First-principles data

1. ordered ZnS₀.₅Se₀.₅ [R3m]: Stillinger-Weber (force field) relative energy vs. the Cm polymorph 3.42 meV atom⁻¹
2. zinc-blende AlAs [F-43m]: rSCAN ΔEf -0.6 eV/atom; vs measured: formation enthalpy = -29 kcal/mol
3. CsRbPtCl₆ [F4̄3m], 4 GPa: DFT-PBEsol lowest optical phonon frequency at Γ (imaginary shown as negative) 68.47 cm⁻¹
4. Ge₂PtS₃Se₃, 2D sheet, isotropic in-plane strain of +2%: HSE06@PBE calculated band gap Eg 1.3 eV
5. Ga₂InP₃ [P3m1], ε_biax = -0.75% in the (0001) plane: GLLB-SC calculated band gap Eg 1.9 eV
6. Pb2ZrTiO6 [I4mm], +2% biaxial strain in the (001) plane: PET-OMAD-S (machine-learned potential) mean atomic volume 14 A^3/atom
7. K₂AgFeF₆ [Fm3̄m]: DFT-PBE (remark: not the ground state) unit-cell parameter a 8.737 Å, calculated density 3.544 g/cm3, mean nearest-neighbor separation 2.238 Å, shortest Ag nearest-neighbour distance 2.399 Å, longest Ag–X distance (X = first-shell neighbor) 2.399 Å
8. Zr₂Sn₂SSe₇, 2D sheet: DFT-r2SCAN WF 6.0 eV